Calculated properties

| formula | symmetry | case | functional | largest atomic spin magnetic moment [μB] |
|---|---|---|---|---|
| cubic I6 Rb2 Ru1(111) slab | Fm3̄m | 19.1 Å slab | r2SCAN+rVV10 | 1.515 |